First-principles data

H_i point defect near the interface of a-Al2O3 on a-In3GaZn2O8 (6.8 Å deep in the amorphous In3GaZn2O8 measured from interface #2, number of bonds: 1 to O for charge +1 e, 1 to In and 1 to Zn for charge -1 e) was studied in HISS (remark: one site in one model; shallow levels aren't counted), where its stable charge across the gap of amorphous In3GaZn2O8 equals 1 e.

Within HISS, defect complex of Sn_In and H near the interface of amorphous HfO2 on amorphous In3GaZn2O8 (at a depth of 3.1 Å in amorphous In3GaZn2O8 from interface 1) (remark: one site in one model; shallow levels aren't counted) is found to have a stable charge across the gap of amorphous In3GaZn2O8 of 2 e.